Simulation summary

ordered Hf0.4Ti0.6N [No. 139] by PBE → DOS within ~0.2 eV of E_F 0.389 states/eV per atom
FeNiO4, sheet by PBEsol → DOS within ~0.2 eV of E_F 0.360 states/eV per atom, spin polarisation near the Fermi level -100 %, largest single-site spin moment (m_max) 1.861 μB
Cu2GePAs [P4mm] by LDA (remark: doubtful) → DOS within ~0.2 eV of E_F 0.364 states/eV per atom
VHfSe2Te2, nanosheet by r2SCAN+rVV10 → DOS within ~0.2 eV of E_F 0.345 states/eV per atom, spin polarisation near the Fermi level 57.11 %, largest single-site spin moment (m_max) 1.707 μB
Ag5CuSn2 [Pmm2], +1.5% uniaxial strain along [100], other dimensions held by PBEsol → DOS within ~0.2 eV of E_F 0.266 states/eV per atom, energy relative to the unstrained structure 1.680 meV atom⁻¹, stress along the uniaxial loading direction (positive for tension) 2.197 GPa
Ag3Ti [No. 221] by LDA → DOS within ~0.2 eV of E_F 1.462 states/eV per atom, average Fermi velocity 2.299 10⁵ m/s, spin polarisation near the Fermi level 49.26 %, largest single-site spin moment (m_max) 0.994 μB
TiMg7 [No. 187] by SCAN → DOS within ~0.2 eV of E_F 0.520 states/eV per atom, spin polarisation near the Fermi level 23.97 %, largest single-site spin moment (m_max) 1.430 μB
In2Ag2AuNi [No. 156] by rSCAN → DOS within ~0.2 eV of E_F 0.281 states/eV per atom